Computed values

r2SCAN run on La3RuIn (P21/m, no. 11) finished: mean Bader basin volume (La) = 27.9 Å³, mean Bader basin volume (Ru) = 27.3 Å³, mean Bader basin volume (In) = 40.5 Å³
r2SCAN+U run on Cu2O(SeO4) (C2/c, no. 15) finished: mean Bader charge (Cu) = 1.27 e, mean Bader charge (Se) = 2.99 e, mean Bader charge (O) = -1.11 e
r2SCAN run on Ta3Zn3N (Fd-3m, no. 227) finished: plasma frequency = 2.16 eV, rms Fermi velocity = 2.02 ×10⁵ m/s, resistivity times mean free path = 23.9 ×10⁻¹⁶ Ω m²
r2SCAN run on CaAu4Zn2Sn (R-3m, no. 166) finished: wavelength (dip in reflectance) = 610 nm, reflectance (dip in reflectance) = 71 %
r2SCAN run on ScCu2Zn2 (I4/mmm) finished: width of hyperbolic range = 0.00 eV, mean interband ε2 from 800 to 2500 nm = 30
r2SCAN run on C15b AuBe5 finished: reflectance (450 nm) = 42 %, reflectance (550 nm) = 38 %, reflectance (633 nm) = 34 %, reflectance (650 nm) = 34 %
r2SCAN+rVV10 run on SrPtSb (P63/mmc, no. 194) finished: elastic constant (C11) = 148 GPa, elastic constant (C12) = 104 GPa, elastic constant (C13) = 37.0 GPa, elastic constant (C33) = 71.0 GPa, elastic constant (C44) = 27.6 GPa
r2SCAN run on Ba2MgAu3Ga4 (P-4m2, no. 115) finished: field gradient Vzz (Ba) = 4.98 ×10²¹ V/m², field gradient's asymmetry (Ba) = 0.02, quadrupole coupling size (Ba) = 28.4 MHz, highest NQR line (Ba) = 14.2 MHz, field gradient Vzz (Mg) = -0.42 ×10²¹ V/m², field gradient's asymmetry (Mg) = 0.00